compound & symmetry & system & functional & remark & spin density integrated over the atom's Voronoi cell [electrons] \\
\hline
zinc-blende SiGe & - & substitutional silver impurity at the silicon site, an ordered alloy, charge +1, spin 1, about Cs symmetry, nucleus: Si with 4 Ge at 2.38 to 2.40 Å, 6.21 Å from the atom with the most spin, mean of 2 alike & PBEsol on HSE06 geometries & - & 0.036 \\
HfZrO4 & Pc & W on Hf's site next to Y on Hf's site, polar orthorhombic phase, Hf and Zr in alternate (001) planes, charge -1, spin 1, about C1 symmetry, nucleus: W with 7 O at 2.03 to 2.29 Å, part of the defect and with the most spin & r2SCAN on HSE06 geometries & - & 1.470 \\
bixbyite Y$_{2}$O$_{3}$ & - & substitutional aluminum impurity at the yttrium site, charge +2, spin 1, on the Y site with 6 O at a mean 2.28 Å, about C2 symmetry, nucleus: Y with 6 O at 2.21 to 2.37 Å, 2.32 Å from the atom with the most spin, mean of 2 alike & r2SCAN on HSE06 geometries & - & -0.007 \\
m-HfO$_{2}$ & - & substitutional magnesium impurity at the hafnium site neighboring a substitutional yttrium impurity at the hafnium site, charge 0, spin 1/2, about C1 symmetry, nucleus: Y with 7 O at 2.16 to 2.39 Å, part of the defect, 3.23 Å from the atom with the most spin & r2SCAN on HSE06 geometries & - & 0.003 \\
3C-SiC & F-43m & interstitial Si, 3C polytype, charge +2, spin 1, about C3v symmetry, nucleus: C with 5 Si at 1.83 to 2.01 Å, 1.83 Å from the atom with the most spin, mean of 3 alike & r2SCAN on HSE06 geometries & the ground state is unsure; the cell is far too small for this state & 0.017 \\
ZrSiO4 & I41/amd & P on Si's site next to Y on Zr's site, charge +1, spin 1/2, about Cs symmetry, nucleus: P with 4 O at 1.53 to 1.54 Å, part of the defect, 5.29 Å from the atom with the most spin & PBEsol on HSE06 geometries & - & 0.000 \\
Si & - & interstitial titanium atom, charge 0, spin 1, about C3v symmetry, nucleus: Si with 4 Si at 2.33 to 2.41 Å and 1 Ti at 2.47 Å, 2.47 Å from the atom with the most spin, mean of 3 alike & PBEsol on HSE06 geometries & the ground state is unsure & 0.044 \\
zinc-blende GaP & F-43m & Si on Ga's site next to a vacancy of Ga, charge 0, spin 1, about Cs symmetry, nucleus: P with 3 Ga at 2.35 Å, with the most spin, mean of 2 alike & PBEsol on HSE06 geometries & - & 0.454 \\
alpha-quartz SiO2 & P3221 & Hf on Si's site next to S on O's site, charge -1, spin 1/2, about C1 symmetry, nucleus: Hf with 3 O at 1.94 to 1.97 Å and 1 S at 2.42 Å, part of the defect and with the most spin & DD-PBE0 on HSE06 geometries & this charge is never the stable one & 0.427 \\
GaAs & - & substitutional tin impurity at the gallium site neighboring an interstitial hydrogen atom, charge +1, spin 1/2, about C3v symmetry, nucleus: Ga with 4 As at 2.45 to 2.47 Å, 6.91 Å from the atom with the most spin, mean of 3 alike & r2SCAN on HSE06 geometries & this charge is never the stable one & 0.002 \\
hexagonal La2O3 & P-3m1 & Cu on La's site, charge -1, spin 1/2, about Cs symmetry, nucleus: La with 7 O at 2.34 to 2.94 Å, 5.01 Å from the atom with the most spin & DD-PBE0 on HSE06 geometries & - & 0.003 \\
rutile (TiO$_{2}$) & - & substitutional aluminum impurity at the titanium site neighboring a substitutional gallium impurity at the titanium site, charge -1, spin 1/2, about C1 symmetry, nucleus: O with 2 Ti at 1.89 to 1.99 Å and 1 Al at 1.94 Å, 2.69 Å from the atom with the most spin, mean of 2 alike & r2SCAN on HSE06 geometries & this charge is never the stable one & 0.035 \\